Crystal	System	Functional	Remark	Surface segregation energy of a substitutional solute from bulk RuAl onto the RuAl fracture surface (< 0 when bound) [eV]
Ti substituting for Al at the coincidence interface of RuAl(110) with Ti-terminated TiN(111)	one impurity atom per 1.64 nm², near-coincidence match of 13:21 surface cells, in-plane rotation 11.3°, misfit accommodated by straining TiN 1.7% and -1.2%	r2SCAN	not checked against measurements; an idealized interface, with no sites tried inside the TiN; the conductor would break within itself first	-0.07
Cu substituting for Ru at the coincidence interface of RuAl(110) with O-terminated α-quartz SiO2(0001)	one solute atom per 1.26 nm², matched at 10:6 surface cells, rotated by 0°, SiO2 strained by 1.1% and -1%	r2SCAN	not checked against measurements; an idealized interface, with no sites tried inside the SiO2; the partner has distorted; may not be fully relaxed; the host has moments that may be an artifact; the interface was relaxed in a higher electronic state; the conductor would break within itself first; the fracture surfaces are metastable; the bare oxygen-rich face may have a lower form	-0.16